Y2PtPd5 (Pbam), neutral Kr interstitial, 32-atom cell; OFR2; N(E) within ~0.4 eV of EF 0.406 states/eV per atom
AlB2-type magnesium diboride, P replacing B (P(B)), 1 out of 48; r2SCAN meta-GGA; N(E) within ~0.4 eV of EF 0.205 states/eV per atom
Hg3STe2 (Cmc21), (100) face, t_film = 13.4 Å; HSE03; calculated direct band gap 0.996 eV
MgSc4AgZn2 (R-3m), (11-20) face, t_film = 4.8 Å; HSE06 hybrid DFT; calculated band gap 0.00 eV
InAl2As3 (P1), neutral As vacancy (site 4 of 6), 24-atom cell, from the pure elements; optPBE-vdW (remark: doubtful: it includes the strain energy of another functional's geometry); energy of formation 2.02 eV
BaMg2Ag2Ga2 (R-3m), In replacing Ga (In(Ga)), 1 out of 8; r2SCAN meta-GGA; a-axis lattice constant 4.591 Å; c lattice constant 27.21 Å; average distance from the impurity site to the 7 nearest atoms 2.994 Å; lattice volume change on a per-atom basis 1.507 %
VFePtPd (I-4m2); r2SCAN meta-GGA (remark: doubtful); N(E) within ~0.2 eV of EF 0.677 states/eV per atom; avg. Fermi velocity vF 2.874 10⁵ m/s; spin polarization near EF -62.16 %; largest local spin magnetic moment μ_spin 3.118 Bohr magnetons
AuAg (Imma), (001) face, t_film = 16.2 Å; r2SCAN meta-GGA; N(E) within ~0.2 eV of EF 0.274 states/eV per atom